Compound & Space group & Functional & Density of states at the Fermi level [per eV per atom] \\
\hline
Ag5AuTe6 & P-1 & r2SCAN+rVV10 & 0.34 \\
BaNi$_2$P$_2$ & No. 70 & r2SCAN & 0.60 \\
Sr$_2$AgIn$_3$Ga$_4$ & No. 115 & r2SCAN & 0.30 \\
GdCo$_4$B & No. 191 & r2SCAN & 0.57 \\
SrCa$_3$Rh & No. 6 & r2SCAN & 0.57 \\
Mg$_4$Ir$_7$Ge$_6$ & No. 229 & r2SCAN & 0.40 \\
Ti$_2$ZnSb$_3$ & No. 115 & r2SCAN & 0.55 \\
MgZr$_3$Mn$_2$ & No. 123 & r2SCAN & 0.72 \\
SrRu$_2$Ga$_2$B & No. 123 & r2SCAN & 0.36 \\
MgCuIn3 & P21/c & r2SCAN & 0.30 \\
ordered In$_{0.4}$Ga$_{0.6}$ & No. 166 & r2SCAN & 0.35 \\
Ti$_3$Rh$_2$Pt & No. 65 & r2SCAN & 0.86 \\
NbVCSe2 & P3m1 & r2SCAN+rVV10 & 0.21 \\
RuPt$_2$Al$_3$ & No. 123 & r2SCAN & 0.22 \\
LaInAs & No. 129 & r2SCAN+rVV10 & 0.30 \\
Sr$_2$NiSi & No. 38 & r2SCAN & 0.43 \\
SrIrGe & No. 194 & r2SCAN & 0.57 \\
Co3Si & Fm-3m & r2SCAN & 0.70 \\
CaLaAl & P63/mmc & r2SCAN & 0.19 \\
Mg$_2$Au$_2$Al & No. 127 & r2SCAN & 0.32 \\
Pd$_5$Pt$_6$Al & No. 71 & r2SCAN & 1.22 \\
Ba$_2$NiP$_3$ & No. 14 & r2SCAN & 0.48 \\
ScTaFe2 & P4/mmm & r2SCAN & 0.31 \\
Ni$_2$Ga$_3$ & No. 164 & r2SCAN & 0.26 \\
Mg3Cu8Ag & P3m1 & r2SCAN & 0.33 \\
Ca$_2$NiIr$_3$Sb$_4$ & No. 115 & r2SCAN & 0.51 \\
TaCo$_3$Ga$_2$ & No. 164 & r2SCAN & 0.22 \\
ordered W$_{0.8125}$Mo$_{0.1875}$ & No. 38 & r2SCAN & 0.38 \\
YSc$_3$Ni$_2$ & No. 12 & r2SCAN & 0.72 \\
LaAu2Ga2Sn & P-3m1 & r2SCAN & 0.38 \\
La2NiCu3 & Pmm2 & r2SCAN & 0.75 \\
HfMnRuPt & No. 216 & r2SCAN & 0.23 \\